First-principles data

| Compound | Symmetry | Case | Method | Hole conductivity effective mass (directional harmonic mean) [m0] |
|---|---|---|---|---|
| B1 barium selenide | - | pressurized to 1 GPa | PBE | 0.472 |
| TaNbN2 | Imm2 | - | LDA | 0.154 |
| ZnGeTi2O6 | #146 | biaxial ε∥ = -2%, (0001) plane | mBJ | 2.303 |
| Ge3SiO8 | P2/m | - | PBEsol | 1.281 |